Calculated properties

Q: What does hybrid DFT (HSE06) give for a S substitutional neighboring a B substitutional in diamond cubic silicon (charge 0, spin 1/2, about C3v symmetry, nucleus: Si with 4 Si at 2.36 Å, 9.33 Å from the atom with the most spin, mean of 3 alike) (remark: probably depends on the cell's size)?
A: The Voronoi atomic spin population ρ is 0.004 electrons and the s-orbital spin population in the atom's PAW sphere is 0.002 electrons.